{"compound": "Te2 Tl1 Tm1", "space_group": "No. 166", "method": "r2SCAN+rVV10", "crystallographic density D_x [g/cm3]": 7.81, "decomposition energy ΔE_d (compound minus competing phases) [meV/atom]": -51, "experimental value": "density = 7.58 g/cm³ (α-NaFeO2 type, X-ray density)"}
{"compound": "zinc-blende CdSe", "method": "r2SCAN+rVV10", "crystallographic density D_x [g/cm3]": 5.60, "decomposition energy ΔE_d (compound minus competing phases) [meV/atom]": -376, "cohesive energy per atom [eV atom⁻¹]": 2.74, "experimental value": "density = 5.674 g/cm³ (sphalerite); CdSe (P63mc): cohesive energy = 108.8 kcal/mol (atomization energy per formula unit)"}